Calculations on La4Y3In4 (Immm, #71) with r2SCAN meta-GGA yield a reflectance at 450 nm of 56 %, a reflectance at 550 nm of 58 %, a reflectance at 633 nm of 58 % and a reflectance at 650 nm of 58 %.

With r2SCAN meta-GGA, we obtain for TiPd3In2 (Cmmm, #65) a reflectance at 450 nm of 52 %, a reflectance at 550 nm of 53 %, a reflectance at 633 nm of 52 % and a reflectance at 650 nm of 53 %.